HSE06 gives LuTi2Ir2 (I4/mmm) a density of electronic states g(E) within roughly 0.4 eV on either side of the Fermi level of 0.661 states/eV per atom.
HSE06 predicts that the W-Al compound WAl5 (P6322) has a density of electronic states g(E) within roughly 0.4 eV on either side of the Fermi level of 0.146 states/eV per atom.
EV93 predicts that silver lead selenide (Ag2PbSe3) (Cmc21) has a density of electronic states g(E) within roughly 0.4 eV on either side of the Fermi level of 0.443 states/eV per atom.
HSEsol predicts that Sc4Fe4Si3Ge (Pm) (remark: doubtful: a missing or small moment may come from starting with too little spin, or none) has a density of electronic states g(E) within roughly 0.4 eV on either side of the Fermi level of 0.615 states/eV per atom.
HSE06 gives yttrium germanide (YGe2) (I41/amd) a density of electronic states g(E) within roughly 0.4 eV on either side of the Fermi level of 0.306 states/eV per atom.
PBEsol gives TaMnNi2 (I4/mmm) a density of electronic states g(E) within roughly 0.4 eV on either side of the Fermi level of 0.790 states/eV per atom, a spin polarization around the Fermi energy of -16.97 % and a maximum local spin moment of 2.033 μ_B.
mBEEF gives Eu2Zn2SiGe (P-6m2) (1 + 1 superlattice) a density of electronic states g(E) within roughly 0.4 eV on either side of the Fermi level of 1.858 states/eV per atom, a spin polarization around the Fermi energy of 96.52 % and a maximum local spin moment of 6.673 μ_B.
PBEsol predicts that Al2SbAs (P-6m2) (1 + 1 superlattice) has a density of electronic states g(E) within roughly 0.4 eV on either side of the Fermi level of 0.360 states/eV per atom, a largest normal-mode wavenumber at the simulation cell's Brillouin-zone center of 334.1 cm^-1, a shear modulus (VRH average) of 30.40 GPa, an E_Hill of 80.42 GPa, a Hill-averaged Poisson ratio of 0.323 and a longitudinal sound velocity v_l (polycrystalline) of 4.816 km/s.
M06-SX predicts that W2SiGe3 (Amm2) has a density of electronic states g(E) within roughly 0.4 eV on either side of the Fermi level of 0.095 states/eV per atom.
r2SCAN gives Ti2ZnCdMg4 (P4/mmm) (1 + 1 superlattice) (remark: not the ground state; doubtful: the cells may be in different spin or electronic states, so their differences needn't come from the stated change) a density of electronic states g(E) within roughly 0.4 eV on either side of the Fermi level of 0.649 states/eV per atom.
AM05 predicts that epsilon-titanium monoxide has a density of electronic states g(E) within roughly 0.4 eV on either side of the Fermi level of 0.281 states/eV per atom.
PBEsol predicts that the Sc-Ru-Li-Cu compound Sc4Ru2LiCu (P4/mmm) ((1,1) superlattice) has a density of electronic states g(E) within roughly 0.4 eV on either side of the Fermi level of 0.586 states/eV per atom, a shear modulus (VRH average) of 41.56 GPa, an E_Hill of 110.7 GPa, a Hill-averaged Poisson ratio of 0.332, a longitudinal sound velocity v_l (polycrystalline) of 5.376 km/s and a transverse acoustic velocity v_T in polycrystalline form of 2.699 km/s.